Within DFT-r2SCAN, In2Pt4YCa (P-6m2) is found to have an In 5p PDOS per atom integrated over occupied states of 2.1 and an occupied In 5p band center relative to the Fermi level of -3.49 eV.
Pb5AgBr12 (C2/m) was studied in r²SCAN+rVV10, where its Ag 4d PDOS per atom integrated over occupied states equals 9.6, its silver 4d band centre (filled states only, valence band top at zero) equals -3.16 eV, its Pb 6s PDOS per atom integrated over occupied states equals 2.0, its lead 6s band centre (filled states only, valence band top at zero) equals -6.45 eV, its Pb 6p PDOS per atom integrated over occupied states equals 1.4 and its Br 4p PDOS per atom integrated over occupied states equals 5.4.
KBiC2O6 (C2/c) was studied in DFT-r2SCAN, where its K 3p PDOS per atom integrated over occupied states equals 6.0, its potassium 3p band centre (filled states only, valence band top at zero) equals -11.26 eV, its Bi 6s PDOS per atom integrated over occupied states equals 1.9, its bismuth 6s band centre (filled states only, valence band top at zero) equals -8.06 eV, its Bi 6p PDOS per atom integrated over occupied states equals 1.2 and its bismuth 6p band centre (filled states only, valence band top at zero) equals -4.55 eV.
In3IrCa (Pnma) was studied in DFT-r2SCAN, where its Ir 5d PDOS per atom integrated over occupied states equals 8.2, its occupied Ir 5d band center relative to the Fermi level equals -2.38 eV, its In 5s PDOS per atom integrated over occupied states equals 1.2, its occupied In 5s band center relative to the Fermi level equals -5.64 eV, its In 5p PDOS per atom integrated over occupied states equals 2.2 and its occupied In 5p band center relative to the Fermi level equals -2.99 eV.
ordered Cd0.5Zn0.5Te (Cm) was studied in r²SCAN+rVV10, where its Te 5p PDOS per atom integrated over occupied states equals 5.1 and its tellurium 5p band centre (filled states only, valence band top at zero) equals -2.26 eV.
SnMoSb (Fddd) was studied in DFT-r2SCAN, where its Sb 5s PDOS per atom integrated over occupied states equals 1.6, its occupied Sb 5s band center relative to the Fermi level equals -10.01 eV, its Sb 5p PDOS per atom integrated over occupied states equals 3.2 and its occupied Sb 5p band center relative to the Fermi level equals -3.80 eV.
Within DFT-r2SCAN, RhNbTa14 (Cmmm) is found to have a Ta 5d PDOS per atom integrated over occupied states of 4.0, an occupied Ta 5d band center relative to the Fermi level of -1.83 eV, a Nb 4d PDOS per atom integrated over occupied states of 4.4, an occupied Nb 4d band center relative to the Fermi level of -1.75 eV, a Rh 4d PDOS per atom integrated over occupied states of 8.1 and an occupied Rh 4d band center relative to the Fermi level of -3.29 eV.
Ga2InSc8 (Immm) was studied in DFT-r2SCAN, where its Sc 3d PDOS per atom integrated over occupied states equals 1.8, its occupied Sc 3d band center relative to the Fermi level equals -1.13 eV, its In 5s PDOS per atom integrated over occupied states equals 1.2, its occupied In 5s band center relative to the Fermi level equals -6.03 eV, its In 5p PDOS per atom integrated over occupied states equals 3.0 and its occupied In 5p band center relative to the Fermi level equals -1.97 eV.
Within r²SCAN+rVV10, ordered BaTe0.5S0.5 (Pmmn) is found to have a Ba 5p PDOS per atom integrated over occupied states of 6.0, a barium 5p band centre (filled states only, valence band top at zero) of -12.40 eV, a Te 5s PDOS per atom integrated over occupied states of 1.8, a tellurium 5s band centre (filled states only, valence band top at zero) of -9.22 eV, a Te 5p PDOS per atom integrated over occupied states of 5.4 and a tellurium 5p band centre (filled states only, valence band top at zero) of -0.92 eV.
InMgY2 (Fm-3m) was studied in DFT-r2SCAN, where its Y 4d PDOS per atom integrated over occupied states equals 2.3, its occupied Y 4d band center relative to the Fermi level equals -1.51 eV, its In 5s PDOS per atom integrated over occupied states equals 1.2, its occupied In 5s band center relative to the Fermi level equals -5.88 eV, its In 5p PDOS per atom integrated over occupied states equals 2.8 and its occupied In 5p band center relative to the Fermi level equals -1.96 eV.
C10H6F3LiN6 (P-1) was studied in r²SCAN+rVV10, where its F 2p PDOS per atom integrated over occupied states equals 5.2 and its fluorine 2p band centre (filled states only, valence band top at zero) equals -5.72 eV.
Ba2Ga (I4/mmm) was studied in r²SCAN+rVV10, where its Ba 5p PDOS per atom integrated over occupied states equals 6.0, its occupied Ba 5p band center relative to the Fermi level equals -14.29 eV, its Ga 4s PDOS per atom integrated over occupied states equals 1.8, its occupied Ga 4s band center relative to the Fermi level equals -5.62 eV, its Ga 4p PDOS per atom integrated over occupied states equals 3.0 and its occupied Ga 4p band center relative to the Fermi level equals -1.04 eV.
C15H15ClN2O3 (P-1) was studied in r²SCAN+rVV10, where its C 2p PDOS per atom integrated over occupied states equals 2.7, its carbon 2p band centre (filled states only, valence band top at zero) equals -4.45 eV, its H 1s PDOS per atom integrated over occupied states equals 0.7, its hydrogen 1s band centre (filled states only, valence band top at zero) equals -4.66 eV, its O 2p PDOS per atom integrated over occupied states equals 4.6 and its oxygen 2p band centre (filled states only, valence band top at zero) equals -3.05 eV.
Within r²SCAN+rVV10, Tl2GeCl4 (I4/mmm) is found to have a Tl 6s PDOS per atom integrated over occupied states of 2.0, a thallium 6s band centre (filled states only, valence band top at zero) of -5.14 eV, a Tl 6p PDOS per atom integrated over occupied states of 0.6, a Ge 4s PDOS per atom integrated over occupied states of 1.9, a germanium 4s band centre (filled states only, valence band top at zero) of -6.80 eV and a Ge 4p PDOS per atom integrated over occupied states of 1.6.
AgK4CsP2 (P6_3/mmc) was studied in r²SCAN+rVV10, where its P 3p PDOS per atom integrated over occupied states equals 4.7 and its phosphorus 3p band centre (filled states only, valence band top at zero) equals -0.71 eV.
AuNaTe (P6_3/mmc) was studied in r²SCAN+rVV10, where its Au 5d PDOS per atom integrated over occupied states equals 9.7, its occupied Au 5d band center relative to the Fermi level equals -4.59 eV, its Te 5s PDOS per atom integrated over occupied states equals 1.8, its occupied Te 5s band center relative to the Fermi level equals -12.12 eV, its Te 5p PDOS per atom integrated over occupied states equals 4.8 and its occupied Te 5p band center relative to the Fermi level equals -3.43 eV.